{"formula": "amorphous SiO2 surface bearing 4.1 OH groups per nm²", "case": "reaction [CHO2]* + Hf(NMe2)4 → NMe2* + [CHO2]Hf(NMe2)3 (Hf(NMe2)4 = tetrakis(dimethylamido)hafnium) at a full inhibitor layer of HCOOH (bound by HCOOH + OH* → CHO2* + H2O; 4.1 per nm²), at a gas pressure of 10 Pa, in a 1.45 nm² simulation cell", "xc": "transition-state theory on ωB97M-V//r2SCAN+rVV10", "remark": "not checked against measurements; an unconfirmed saddle; one patch of a glass that a learned potential made; the slab has a lower form; with estimated vibrations", "log k (base 10, k in s⁻¹) for the surface reaction from the adsorbed state at 250 °C": 2.1}